First-principles data

compound; case; functional; remark; result
intermediate of the gas-phase reaction Hf(N(CH3)2)4 + cyclo[NHSiH2NHSiH2] → Hf(NHSiH2NHSiH2N(CH3)2)(N(CH3)2)3; "singlet, with both the old and the new bonds; second reactant: a molecular model of a silazane ring of two Si; surface modeled: silicon nitride"; ωB97X-D3(BJ); -; "silicon–nitrogen distance for the bond that the reaction forms 1.96 Å; MBO of the Si–N bond that forms in the reaction 0.70"
first transition state for H3PO4-assisted hydrolysis of the Si–N bond in the silicon nitride cluster model Si(NH2)2(OH)-NHSiH3 in aqueous solution; "3 further explicit waters, etchant at 1 mol/L, associative path; at this point: Si-O forms"; B3LYP-D4/C-PCM; the vibrations don't confirm a saddle; "Si(central)–N(leaving) bond length 1.695 Å; absolute value of the imaginary frequency 13 cm⁻¹; length of the forming Si–O bond 3.076 Å; angle between the incoming and leaving groups at the reaction center 81 deg"
the transition state of the gas-phase reaction Si(CH3)3(N(CH3)2) + Si(NH2)(OSiH3)3 → Si(CH3)3(NH2) + Si(OSiH3)3(N(CH3)2); "singlet path; second reactant: a molecular model of an amino group on oxide; surface modeled: silicon oxynitride"; ωB97X-D3(BJ); -; "Si-N distance (shorter breaking bond) 1.89 Å; Si-N Mayer bond order (shorter breaking bond) 0.93; Si-N distance (longer breaking bond) 2.02 Å; Si-N Mayer bond order (longer breaking bond) 0.63; Si-N distance (shorter forming bond) 1.86 Å; Si-N Mayer bond order (shorter forming bond) 0.78"
transition state 2 of the aqueous-phase Si(NH2)3-NHCH3 + HF reaction (Si–N scission, cluster model of SiCN); "3 further explicit waters, etchant at 1 mol/L, associative path; at this point: Si-N breaks"; B3LYP-D4/C-PCM; -; "Si(central)–N(leaving) bond length 2.888 Å; absolute value of the imaginary frequency 36 cm⁻¹"
the first transition state in the aqueous cleavage of the Si-N bond of Si(NH2)2(OH)-NHSiH3 (a cluster model of silicon nitride) by H2PO4⁻; "3 further explicit waters, etchant at 1 mol/L, associative path; at this point: Si-O forms and H transfer"; B3LYP-D4/C-PCM; -; "Si(central)–N(leaving) bond length 1.715 Å; absolute value of the imaginary frequency 50 cm⁻¹; length of the forming Si–O bond 2.687 Å; angle between the incoming and leaving groups at the reaction center 79 deg"
the intermediate in the aqueous cleavage of the Si-N bond of Si(OH)3-NHSi(OH)3 (a cluster model of silicon nitride) by HF2⁻; "3 further explicit waters, etchant at 1 mol/L, associative path; at this point: adduct"; B3LYP-D4/C-PCM; -; "Si(central)–N(leaving) bond length 2.013 Å; length of the new Si-F bond 1.699 Å; angle between the newly formed bond and the leaving-group bond 176 deg"
second intermediate in the aqueous cleavage of the Si-N bond of SiF3-NH2 (a cluster model of silicon nitride) by water; "3 further explicit waters, in pure water, associative path; at this point: adduct"; B3LYP-D4/C-PCM; -; "Si(central)–N(leaving) bond length 1.734 Å; length of the new Si-O bond 1.696 Å; angle between the newly formed bond and the leaving-group bond 121 deg"
the third transition state in the aqueous cleavage of the Si-N bond of SiH(OH)2-NHSiH3 (a cluster model of silicon nitride) by water (helped by H3PO4); "3 further explicit waters, etchant at 1 mol/L, associative path; at this point: Si-N breaks"; B3LYP-D4/C-PCM; -; "Si(central)–N(leaving) bond length 2.489 Å; absolute value of the imaginary frequency 143 cm⁻¹"
third transition state in the aqueous cleavage of the Si-N bond of SiF3-N(SiH3)2 (a cluster model of silicon nitride) by HF with acetic acid; "3 further explicit waters, etchant at 1 mol/L, its parts already together, associative path; at this point: Si-O forms"; B3LYP-D4/C-PCM; -; "Si(central)–N(leaving) bond length 1.955 Å; absolute value of the imaginary frequency 62 cm⁻¹; length of the forming Si–O bond 3.154 Å; angle between the incoming and leaving groups at the reaction center 91 deg"
the second intermediate in the aqueous cleavage of the Si-N bond of Si(OSiH3)2(OH)-NHSiH3 (a cluster model of silicon oxynitride) by HF; "3 further explicit waters, etchant at 1 mol/L, associative path; at this point: adduct"; B3LYP-D4/C-PCM; -; "Si(central)–N(leaving) bond length 1.960 Å; length of the new Si-F bond 1.715 Å; angle between the newly formed bond and the leaving-group bond 178 deg"
sixth intermediate in the aqueous cleavage of the Si-N bond of Si(NHSiH3)2F-NHSiH3 (a cluster model of silicon nitride) by water (helped by H2SO4); "3 further explicit waters, etchant at 1 mol/L, its parts already together, associative path; at this point: adduct"; B3LYP-D4/C-PCM; -; "Si(central)–N(leaving) bond length 1.708 Å; length of the new Si-O bond 1.680 Å; angle between the newly formed bond and the leaving-group bond 127 deg"
third transition state in the aqueous cleavage of the Si-N bond of Si(NH2)2F-NHSiH3 (a cluster model of silicon nitride) by HF with H3O⁺; "3 further explicit waters, etchant at 1 mol/L, its parts already together, associative path; at this point: H transfer"; B3LYP-D4/C-PCM; -; "Si(central)–N(leaving) bond length 1.801 Å; absolute value of the imaginary frequency 505 cm⁻¹"